Calculated properties

DFT (r2SCAN) gives the (11-20) surface of YbAgBi (space group P63mc) (9.6 Å film) an E_vac − EF of 3.47 eV. r2SCAN+rVV10+SOC gives the (110) facet of BaCd2 (space group #74) (film thickness 6.6 Å) an E_vac − EF of 2.89 eV. DFT (LDA) gives the (100) facet of La2Ni2In (space group #127) (film thickness 11.3 Å) an E_vac − EF of 2.93 eV. r2SCAN+rVV10 predicts that the (100) facet of K3NiO2 (space group #136) (film thickness 12.0 Å) has an E_vac − EF of 2.05 eV. hybrid DFT (HSE06) gives the (10-10) surface of Mg3PtGa3Ge2 (space group P-62m) (11.7 Å film) an E_vac − EF of 3.79 eV. DFT-PBEsol gives the (100) facet of SrCa2Ga2 (space group #139) (film thickness 12.1 Å) an E_vac − EF of 2.84 eV. DFT (r2SCAN) predicts that the (11-20) facet of Ru2CoNi2Al3 (space group #160) (film thickness 6.1 Å) has an E_vac − EF of 4.81 eV. hybrid DFT (HSE06) predicts that the (001) facet of Ir5Al6 (space group #71) (film thickness 6.3 Å) has an E_vac − EF of 4.83 eV. HISS predicts that the (10-10) facet of Sc3ZnN (space group #167) (film thickness 3.5 Å) has an E_vac − EF of 2.96 eV. r2SCAN+SOC gives the (10-10) facet of CaBi (space group #194) (film thickness 8.4 Å) (remark: doubtful) an E_vac − EF of 2.62 eV. rev-vdW-DF2 predicts that an ultrathin sheet of HfV2SnS8 (space group #6) (2 ML) has an E_vac − EF of 6.10 eV. DFT (r2SCAN) predicts that an ultrathin sheet of SnMoSe3Te (space group #6) (2 ML) (remark: doubtful) has an E_vac − EF of 5.57 eV. hybrid DFT (HSE06) gives the (001) facet of Ta3WMo (space group #12) (film thickness 11.1 Å) an E_vac − EF of 4.06 eV. r2SCAN+SOC predicts that the (001) facet of Ti4Pd (space group #139) (film thickness 8.5 Å) has an E_vac − EF of 3.45 eV. hybrid DFT (HSE06) gives the (0001) facet of MgAg4Al2 (space group #166) (film thickness 6.9 Å) an E_vac − EF of 3.61 eV. DFT (LDA) gives the (11-20) facet of NiCu3Al3 (space group #160) (film thickness 5.4 Å) an E_vac − EF of 4.30 eV. BEEF-vdW gives the (110) facet of Au3Sn2Bi2 (space group #12) (film thickness 8.1 Å) an E_vac − EF of 4.22 eV. DFT-PBEsol predicts that the (11-20) facet of Nb2WMoC4 (space group #156) (film thickness 7.4 Å) has an E_vac − EF of 4.04 eV. r2SCAN+SOC gives the (0001) facet of Ti2VMo2 (space group #166) (film thickness 18.0 Å) an E_vac − EF of 3.54 eV. hybrid DFT (HSE06) gives the (001) facet of IrRh2 (space group #141) (film thickness 11.4 Å) an E_vac − EF of 5.52 eV. DFT-PBEsol gives the (11-20) surface of PtAg2Cu3 (space group R3m) (5.4 Å film) an E_vac − EF of 4.59 eV. DFT (r2SCAN) gives the (11-20) surface of Co4PdNi (space group P-6m2) (6.3 Å film) an E_vac − EF of 4.51 eV. rev-vdW-DF2 gives the (110) facet of Ti4Nb4Rh (space group #139) (film thickness 13.6 Å) an E_vac − EF of 4.89 eV. DFT (r2SCAN) gives the (10-10) surface of Ni6Cu3Sn2Sb (space group P-3m1) (10.8 Å film) an E_vac − EF of 4.64 eV.